| compound | case | method | remark | result |
|---|---|---|---|---|
| homonuclear pair of neutral argon atoms in isolation | pair energy minus the sum of the isolated-atom energies, lowest state found | scalar-relativistic MP2 | the same calculation in r2SCAN missed its lab check on noble gases' repulsion below 80 eV; less sure, as one determinant describes the pair poorly | pair interaction energy at an interatomic distance of 0.3 Å 2863.0 eV; pair interaction energy at an interatomic distance of 1 Å 95.08 eV |
| free pair of neutral phosphorus and antimony atoms | pair energy minus the sum of the isolated-atom energies, lowest state found | scalar-relativistic CCSD(T) | not checked against measurements | pair interaction energy at an interatomic distance of 2.2 Å -3.387 eV |
| free pair of neutral manganese and rubidium atoms | pair energy minus the sum of the isolated-atom energies, lowest state found | scalar-relativistic PBE0 | not checked against measurements | pair interaction energy at an interatomic distance of 2 Å 3.335 eV; pair interaction energy at an interatomic distance of 2.2 Å 2.085 eV; pair interaction energy at an interatomic distance of 2.4 Å 1.356 eV; pair interaction energy at an interatomic distance of 2.6 Å 0.893 eV; pair interaction energy at an interatomic distance of 2.8 Å 0.603 eV; pair interaction energy at an interatomic distance of 3 Å 0.336 eV |
| free pair of neutral hydrogen and neon atoms | pair energy minus the sum of the isolated-atom energies, lowest state found | scalar-relativistic r²SCAN | not checked against measurements | pair interaction energy at an interatomic distance of 1.2 Å 1.830 eV; pair interaction energy at an interatomic distance of 1.3 Å 1.341 eV; pair interaction energy at an interatomic distance of 1.4 Å 0.975 eV; pair interaction energy at an interatomic distance of 1.5 Å 0.703 eV; pair interaction energy at an interatomic distance of 1.6 Å 0.503 eV; pair interaction energy at an interatomic distance of 1.8 Å 0.250 eV |
| free pair of neutral boron and iridium atoms | pair energy minus the sum of the isolated-atom energies, lowest state found | scalar-relativistic Hartree-Fock | not checked against measurements | pair interaction energy at an interatomic distance of 0.2 Å 6117.3 eV; pair interaction energy at an interatomic distance of 0.25 Å 3743.7 eV; pair interaction energy at an interatomic distance of 0.3 Å 2453.6 eV; pair interaction energy at an interatomic distance of 0.35 Å 1665.0 eV; pair interaction energy at an interatomic distance of 0.4 Å 1156.9 eV; pair interaction energy at an interatomic distance of 0.45 Å 824.1 eV |
| free pair of neutral silicon and lanthanum atoms | pair energy minus the sum of the isolated-atom energies, lowest state found | scalar-relativistic r²SCAN | not checked against measurements; r2SCAN's free La atom has a configuration that isn't the lowest in CCSD(T) | pair interaction energy at an interatomic distance of 1 Å 145.7 eV; pair interaction energy at an interatomic distance of 1.1 Å 101.9 eV; pair interaction energy at an interatomic distance of 1.2 Å 69.21 eV; pair interaction energy at an interatomic distance of 1.3 Å 46.13 eV; pair interaction energy at an interatomic distance of 1.4 Å 30.06 eV; pair interaction energy at an interatomic distance of 1.5 Å 19.01 eV |
| an isolated pair of neutral N and Sb atoms | lowest electronic state found, relative to the separate atoms | scalar-relativistic CCSD(T) | not checked against measurements | pair interaction energy at an interatomic distance of 0.45 Å 1017.2 eV; pair interaction energy at an interatomic distance of 0.5 Å 755.2 eV; pair interaction energy at an interatomic distance of 0.6 Å 426.9 eV; pair interaction energy at an interatomic distance of 0.7 Å 252.3 eV; pair interaction energy at an interatomic distance of 0.8 Å 155.8 eV; pair interaction energy at an interatomic distance of 0.9 Å 99.52 eV |
| free pair of neutral neon and osmium atoms | pair energy minus the sum of the isolated-atom energies, lowest state found | scalar-relativistic MP2 | not checked against measurements | pair interaction energy at an interatomic distance of 0.25 Å 7265.7 eV; pair interaction energy at an interatomic distance of 0.3 Å 4649.9 eV; pair interaction energy at an interatomic distance of 0.6 Å 603.4 eV; pair interaction energy at an interatomic distance of 0.7 Å 341.8 eV; pair interaction energy at an interatomic distance of 0.8 Å 204.5 eV |
| an isolated pair of neutral La and Pt atoms | lowest electronic state found, relative to the separate atoms | scalar-relativistic LDA | not checked against measurements; lacks spin-orbit coupling, which matters here | pair interaction energy at an interatomic distance of 1.2 Å 119.6 eV; pair interaction energy at an interatomic distance of 1.3 Å 72.02 eV; pair interaction energy at an interatomic distance of 1.4 Å 42.15 eV; pair interaction energy at an interatomic distance of 1.5 Å 23.21 eV; pair interaction energy at an interatomic distance of 1.6 Å 11.07 eV; pair interaction energy at an interatomic distance of 1.8 Å -1.559 eV |
| free pair of neutral titanium and platinum atoms | pair energy minus the sum of the isolated-atom energies, lowest state found | scalar-relativistic MP2 | not checked against measurements | pair interaction energy at an interatomic distance of 0.35 Å 6434.5 eV; pair interaction energy at an interatomic distance of 0.4 Å 4400.0 eV; pair interaction energy at an interatomic distance of 0.45 Å 3087.5 eV; pair interaction energy at an interatomic distance of 0.5 Å 2227.8 eV; pair interaction energy at an interatomic distance of 0.6 Å 1231.4 eV; pair interaction energy at an interatomic distance of 0.7 Å 693.9 eV |
| an isolated pair of neutral Na and Y atoms | lowest electronic state found, relative to the separate atoms | scalar-relativistic r²SCAN | not checked against measurements | pair interaction energy at an interatomic distance of 1.1 Å 57.70 eV; pair interaction energy at an interatomic distance of 1.2 Å 40.46 eV; pair interaction energy at an interatomic distance of 1.3 Å 28.43 eV; pair interaction energy at an interatomic distance of 1.4 Å 19.97 eV; pair interaction energy at an interatomic distance of 1.5 Å 14.02 eV; pair interaction energy at an interatomic distance of 1.6 Å 9.760 eV |
| free pair of neutral calcium and lanthanum atoms | pair energy minus the sum of the isolated-atom energies, lowest state found | scalar-relativistic PBE0 | not checked against measurements | pair interaction energy at an interatomic distance of 0.25 Å 11352.2 eV; pair interaction energy at an interatomic distance of 0.3 Å 7288.6 eV; pair interaction energy at an interatomic distance of 0.35 Å 4919.8 eV; pair interaction energy at an interatomic distance of 0.4 Å 3466.0 eV; pair interaction energy at an interatomic distance of 0.45 Å 2528.2 eV; pair interaction energy at an interatomic distance of 0.5 Å 1871.3 eV |
| free pair of neutral sulfur and tantalum atoms | pair energy minus the sum of the isolated-atom energies, lowest state found | scalar-relativistic LDA | not checked against measurements | pair interaction energy at an interatomic distance of 0.6 Å 870.6 eV; pair interaction energy at an interatomic distance of 0.7 Å 510.6 eV; pair interaction energy at an interatomic distance of 0.8 Å 312.6 eV |
| free pair of neutral oxygen and germanium atoms | pair energy minus the sum of the isolated-atom energies, lowest state found | scalar-relativistic LDA | not checked against measurements | pair interaction energy at an interatomic distance of 0.45 Å 695.7 eV; pair interaction energy at an interatomic distance of 0.5 Å 504.7 eV; pair interaction energy at an interatomic distance of 0.6 Å 281.5 eV; pair interaction energy at an interatomic distance of 0.7 Å 166.4 eV; pair interaction energy at an interatomic distance of 0.8 Å 99.46 eV; pair interaction energy at an interatomic distance of 0.9 Å 55.91 eV |
| free pair of neutral manganese and mercury atoms | pair energy minus the sum of the isolated-atom energies, lowest state found | scalar-relativistic Hartree-Fock | not checked against measurements | pair interaction energy at an interatomic distance of 2.2 Å 2.638 eV; pair interaction energy at an interatomic distance of 2.4 Å 1.526 eV; pair interaction energy at an interatomic distance of 2.6 Å 0.895 eV; pair interaction energy at an interatomic distance of 2.8 Å 0.558 eV |
| free pair of neutral boron and niobium atoms | pair energy minus the sum of the isolated-atom energies, lowest state found | scalar-relativistic PBE0 | not checked against measurements | pair interaction energy at an interatomic distance of 0.9 Å 56.82 eV; pair interaction energy at an interatomic distance of 1 Å 33.71 eV; pair interaction energy at an interatomic distance of 1.1 Å 19.40 eV; pair interaction energy at an interatomic distance of 1.2 Å 10.65 eV; pair interaction energy at an interatomic distance of 1.3 Å 5.128 eV; pair interaction energy at an interatomic distance of 1.4 Å 1.593 eV |